Calculations on ilmenite-type MnNiO3 in #148 (-3% (0001) biaxial strain) with PBEsol+DMFT yield a long-time d-shell moment in the paramagnet (maximum over sites) of 2.909 μB and a largest instantaneous d-electron local moment of 3.101 μB.
Calculations on tetragonal Ba2ZrTiN4 in #99 with PBEsol+DMFT yield a long-time d-shell moment in the paramagnet (maximum over sites) of 0.051 μB and a largest instantaneous d-electron local moment of 1.367 μB.
Calculations on tetragonal Ti3RhMnCo in #139 with PBEsol+DMFT yield a long-time d-shell moment in the paramagnet (maximum over sites) of 0.432 μB, a largest instantaneous d-electron local moment of 1.819 μB and an effective mass enhancement of 1.429.
Calculations on monoclinic MgVI4 in #10 with PBEsol+DMFT yield a long-time d-shell moment in the paramagnet (maximum over sites) of 3.020 μB and a largest instantaneous d-electron local moment of 3.110 μB.
With PBEsol+DMFT, we obtain for orthorhombic BaIrRhB2 in #22 a long-time d-shell moment in the paramagnet (maximum over sites) of 0.000 μB, a largest instantaneous d-electron local moment of 1.207 μB and an effective mass enhancement of 1.018.
Calculations on tetragonal NbAu4 in #87 (uniaxial [001] strain of -0.8%) with PBEsol+DMFT yield a long-time d-shell moment in the paramagnet (maximum over sites) of 0.499 μB, a largest instantaneous d-electron local moment of 1.848 μB and an effective mass enhancement of 1.261.
Calculations on tetragonal Mn2FeIn in #123 with PBEsol+DMFT yield a long-time d-shell moment in the paramagnet (maximum over sites) of 2.911 μB and a largest instantaneous d-electron local moment of 3.234 μB.
With PBEsol+DMFT, we obtain for Ta4V3 in P6/mmm a long-time d-shell moment in the paramagnet (maximum over sites) of 0.189 μB, a largest instantaneous d-electron local moment of 1.861 μB and an effective mass enhancement of 1.131.
Calculations on tetragonal Ta2Ru in #123 with PBEsol+DMFT yield a long-time d-shell moment in the paramagnet (maximum over sites) of 0.132 μB, a largest instantaneous d-electron local moment of 1.509 μB and an effective mass enhancement of 1.087.
Calculations on orthorhombic LaLuCo2Si2 in #74 (uniaxial [100] strain of +1.2%) with PBEsol+DMFT yield a long-time d-shell moment in the paramagnet (maximum over sites) of 0.150 μB, a largest instantaneous d-electron local moment of 1.390 μB and an effective mass enhancement of 1.164.
With PBEsol+DMFT, we obtain for orthorhombic Fe2NiSi in #44 a long-time d-shell moment in the paramagnet (maximum over sites) of 2.337 μB and a largest instantaneous d-electron local moment of 2.600 μB.
With PBEsol+DMFT, we obtain for orthorhombic Mo2Al3 in #43 (lattice parameters set to Nb2Al3 values) a long-time d-shell moment in the paramagnet (maximum over sites) of 0.268 μB, a largest instantaneous d-electron local moment of 1.821 μB and an effective mass enhancement of 1.208.
With PBEsol+DMFT, we obtain for tetragonal CdNiOS in #129 a long-time d-shell moment in the paramagnet (maximum over sites) of 1.703 μB and a largest instantaneous d-electron local moment of 1.779 μB.
Calculations on monoclinic MoSSe in #11 (lattice parameters set to SnSSe values) with PBEsol+DMFT yield a long-time d-shell moment in the paramagnet (maximum over sites) of 1.292 μB and a largest instantaneous d-electron local moment of 2.158 μB.
Calculations on tetragonal Mg2Ni in #140 with PBEsol+DMFT yield a long-time d-shell moment in the paramagnet (maximum over sites) of 0.021 μB, a largest instantaneous d-electron local moment of 0.833 μB and an effective mass enhancement of 1.088.
Calculations on La2Ni2AsP in P-6m2 with PBEsol+DMFT yield a long-time d-shell moment in the paramagnet (maximum over sites) of 0.047 μB, a largest instantaneous d-electron local moment of 0.999 μB and an effective mass enhancement of 1.138.